First-principles data

CaGe2O5 (space group P-1)
functional: r2SCAN
density: 4.94 g/cm³
energy above competing phases: 67 meV/atom
cohesive energy: 5.22 eV/atom
expt.: CaGe2O5 (phase not stated): density = 4.86 g/cm³

Bi₂ZnV₂O₉ (space group Cmc2₁, No. 36)
functional: r2SCAN+rVV10
density: 6.85 g/cm³
energy above competing phases: 141 meV/atom
cohesive energy: 4.98 eV/atom

CsDyZnSe₃ (space group Cmcm, No. 63)
functional: r2SCAN
remark: 4f moments left out
magnetic moment: 0.00 μB per atom

InAl₃P₄ (space group P6₃mc, No. 186)
functional: r2SCAN
formation energy: -0.64 eV per atom

Ge2SiP4 (space group I-42m)
functional: LAK
formation energy: -0.03 eV per atom

CuAu₂TaS₄ (space group P-42m, No. 111)
functional: r2SCAN
shear modulus: 21 GPa
Young's modulus: 53 GPa

Pb₃CuRu₄O₁₄ (space group R-3m, No. 166), (21-31) surface
functional: r2SCAN
surface energy: 1.02 J/m²

Sc₅Ti₄N₇ (space group R-3m, No. 166)
functional: r2SCAN
density: 4.54 g/cm³
energy above competing phases: 43 meV/atom
cohesive energy: 6.39 eV/atom
states at Fermi level: 0.36 per eV per atom

Gd₃Si₂O₆Cl₅ (space group C2/m, No. 12), (001) surface
functional: r2SCAN
ionization energy: 7.67 eV

Mg₄HgAl₂Se₈ (space group P2, No. 3)
functional: the study of doping limits (r2SCAN, against HSE06's band edges)
p-type doping limit above the valence-band top: 1.13 eV
n-type doping limit below the conduction-band bottom: 0.72 eV
lower doping limit: 0.72 eV

Mg₂₀Zn₇Mn₈O₃₅ (space group R-3, No. 148)
functional: HSE06
computed least direct gap: 3.17 eV

Zn₂Mn₃O₈ (space group P6₃mc, No. 186)
functional: HSE06
formation energy: -1.63 eV per atom

GdMg₁₁TiSi₁₁O₃₆ (space group Pm, No. 6)
functional: r2SCAN
remark: the magnetic order is undecided
magnetic moment: 0.10 μB per atom

MnPO₄ (manganese(III) phosphate) (space group Cmcm, No. 63)
functional: r2SCAN+U
remark: the magnetic order is undecided
largest atomic moment: 3.31 μB
magnetisation: 0.72 T
size of the spin polarisation at Fermi level: 100 %
lead of parallel spins over the best other order: 1 meV per magnetic atom

CaReO₄ (space group P2₁/c, No. 14)
functional: r2SCAN
computed least direct gap: 1.10 eV

Ba₇Ru₈O₃₂ (space group P1, No. 1)
functional: r2SCAN
shear modulus: 14 GPa
Young's modulus: 38 GPa

Zr₈Ge₂C₇ (space group P-3m1, No. 164), (0001) surface
functional: r2SCAN
work function: 5.08 eV

Mo₂SiB₂ (space group I-4m2, No. 119)
functional: r2SCAN
formation energy: -0.38 eV per atom

chalcopyrite MgSnAs2 (space group I-42d)
functional: r2SCAN+rVV10
shear modulus: 25 GPa
Young's modulus: 64 GPa

Sc₄TeSe₅ (space group Fdd2, No. 43)
functional: r2SCAN+rVV10
computed least direct gap: 0.67 eV

ZrSi (space group Fm-3m)
functional: r2SCAN
density: 5.03 g/cm³
cohesive energy: 5.93 eV/atom
states at Fermi level: 0.197 per eV per atom
expt.: ZrSi (phase not stated): density = 5.65 g/cm³ (X-ray)

SrCa₃Zr₁₆C₁₂N₈ (space group R-3m, No. 166)
functional: r2SCAN
magnetic moment: 0.00 μB per atom

Sc4Hf6RuC8 (space group P2/m)
functional: r2SCAN
volume: 14.1 Å³ per atom

Nd₂ZnO₄ (space group P4₂/ncm, No. 138), start: r²SCAN
functional: GW (G₀W₀@r2SCAN)
remark: 4f levels left out
computed band gap: 3.56 eV